Task: estimate the r2SCAN result for monoclinic Sc$_{4}$FeTe (No. 15).
Answer: volume 22.2 Å³ per atom